At the r2SCAN+rVV10 level, Pd(111) on LiF(110) (rock salt structure) shows a spacing of 2.46 Å.
According to r2SCAN+rVV10, Cu(111)/litharge-type SnO(001) has a spacing of 2.29 Å.
At the r2SCAN+rVV10 level, Tl(0001)/zircon-type YVO₄(110) shows a spacing of 2.51 Å.
At the r2SCAN+rVV10 level, Cu(001)/bixbyite-type Y₂O₃(110) shows a spacing of 2.09 Å.
At the r2SCAN+rVV10 level, Mg(0001)/scheelite-type LiYF₄(112) shows a spacing of 1.92 Å.
At the r2SCAN+rVV10 level, AgMg(110)/rock salt-type HfC(110) shows a spacing of 2.10 Å.
At the r2SCAN+rVV10 level, Rh(111)/Al-terminated 211 MAX-type Ti₂AlC(0001) shows a spacing of 1.91 Å.
At the r2SCAN+rVV10 level, Ag(001)/thortveitite-type Y₂Si₂O₇(110) shows a spacing of 2.34 Å.